HSE run on monoclinic Eu2NpO6Sr (C2/m) finished: calculated smallest direct band-gap energy Eg,dir = 0.15 eV
r2SCAN+rVV10 run on NaOsH2Cl8 (C2/m) finished: number of electrons in occupied 5d states per Os atom = 5.7, occupied Os 5d band center relative to the valence band maximum = -3.79 eV, number of electrons in occupied 1s states per H atom = 0.4, occupied H 1s band center relative to the valence band maximum = -5.52 eV, number of electrons in occupied 3p states per Cl atom = 5.3, occupied Cl 3p band center relative to the valence band maximum = -2.24 eV
r²SCAN run on tetragonal Al2Co2IrMn2Rh (P-4m2) finished: dNN(Co–Al) = 2.53 Å, dNN(Rh–Al) = 2.53 Å, dNN(Mn–Co) = 2.54 Å, dNN(Mn–Ir) = 2.54 Å
r2SCAN+rVV10 shifted to the HSE06 gap run on triclinic C15H14Br2N2O3 (P-1) finished: real part of the refractive index at 589 nm with the electric field 38° off the b axis = 1.54, principal refractive index at 589 nm (20° from a) = 1.95, n at 589 nm along the indicatrix axis 31° from the crystallographic c axis = 2.30